Calculated properties

- 180° domain wall lying on (101̄0) in R3c LiTaO₃, 180° X wall, εxx = εyy = +1%, z ∥ polar axis: LDA on r2SCAN+rVV10 geometries (remark: not checked against measurements; the cell's two walls differ) σDW 68.1 mJ/m², domain-wall migration barrier per unit area 11.8 mJ/m²
- amorphous In-Ga-Zn oxide (In:Ga:Zn = 1:2:1), O atom (bonded to 1 In, 1 Ga and 1 Zn; 3.33 Å from the defect) at an O vacancy (charge 0; the missing O was bonded to 1 In, 2 Ga and 1 Zn; nearest metals Ga at 1.6 Å, In at 1.7 Å, Ga at 2.1 Å, Zn at 2.5 Å and Zn at 3.6 Å): r2SCAN (remark: not checked against measurements; a learned potential made the glass; with the core hole its sign may differ) initial-state O 1s core-level binding energy shift relative to the O average in the defect-free film -0.18 eV, initial-state O 1s core-level binding energy shift relative to the same atom in the defect-free structure 0.04 eV